Calculated properties

According to PBE0, C<sub>N</sub>–B<sub>Si</sub> in beta-silicon nitride has a binding energy (positive if they attract) (B_Si(0) + C_N(+1) → B_Si–C_N(+1)) of 1.23 eV, a binding energy (positive if they attract) (B_Si(-1) + C_N(+1) → B_Si–C_N(0)) of 0.86 eV, a binding energy (positive if they attract) (B_Si(-1) + C_N(0) → B_Si–C_N(-1)) of 0.31 eV and a binding energy (positive if they attract) (B_Si(-1) + C_N(-1) → B_Si–C_N(-2)) of -0.76 eV.
At the r2SCAN meta-GGA level, Y<sub>Zr</sub>–N<sub>O</sub> in m-zirconia shows a binding energy (positive if they attract) (N_O(+5) + Y_Zr(-1) → N_O–Y_Zr(+4)) of 1.16 eV, a binding energy (positive if they attract) (N_O(+4) + Y_Zr(-1) → N_O–Y_Zr(+3)) of 1.00 eV, a binding energy (positive if they attract) (N_O(+2) + Y_Zr(-1) → N_O–Y_Zr(+1)) of 0.56 eV and a binding energy (positive if they attract) (N_O(-1) + Y_Zr(-1) → N_O–Y_Zr(-2)) of -0.34 eV.